Simulation summary

compound, symmetry, theory, density [g cm⁻³], formation energy with respect to competing phases [meV atom⁻¹], cohesive energy per atom [eV per atom], electronic DOS g(E_F) [per eV per atom]
monoclinic FePd6, C2/m, r²SCAN, 11.26, 10, 4.29, 0.74